{"compound": "tetragonal (P42/nmc) ZrO2 with Al on 6.25% of the cation sites and compensating vacancies on 1.56% of the O sites", "system": "clamped to the polar phase's (111) plane at -2% biaxial strain, in its own lowest orientation, one quasi-random Zr30Al2O63 cell", "method": "r2SCAN+rVV10", "average QTAIM atomic charge of Al [e]": 2.59, "average QTAIM atomic charge of Zr [e]": 2.69, "average QTAIM atomic charge of O [e]": -1.36}
{"compound": "layered hexagonal (held flat) AlN with Mg on 33.3% of the cation sites and V on 16.7% of the cation sites", "system": "stress-free, one quasi-random Al24Mg16V8N48 cell", "method": "r2SCAN+rVV10", "average QTAIM atomic charge of Al [e]": 2.52, "average QTAIM atomic charge of V [e]": 2.01, "average QTAIM atomic charge of Mg [e]": 1.71, "average QTAIM atomic charge of N [e]": -2.16}
{"compound": "zincblende AlN with 6.25% Hf and 2.08% charge-compensating vacancies on the cation sublattice", "system": "unstressed, disorder represented by a single Al₄₄Hf₃N₄₈ quasirandom cell", "method": "r2SCAN+rVV10", "average QTAIM atomic charge of Al [e]": 2.49, "average QTAIM atomic charge of Hf [e]": 2.30, "average QTAIM atomic charge of N [e]": -2.43}
{"compound": "wurtzite Al₀.₇₅Sc₀.₂₅N with 8.33% Ga on the cation sublattice", "system": "(0001) film, +2% biaxial strain, one Al₃₂Sc₁₂Ga₄N₄₈ SQS", "method": "r2SCAN+rVV10", "average QTAIM atomic charge of Al [e]": 2.49, "average QTAIM atomic charge of Ga [e]": 1.64, "average QTAIM atomic charge of Sc [e]": 1.90, "average QTAIM atomic charge of N [e]": -2.27}